Simulation summary

lanthanum scandium niobium silicide (LaScNb2Si2) (Ima2, no. 46) by hybrid DFT (HSE06) → calculated band-gap energy 0.00 eV
ordered Hf0.25Zr0.75Si2 (Pm, no. 6) by DFT (r2SCAN) → calculated band-gap energy 0.00 eV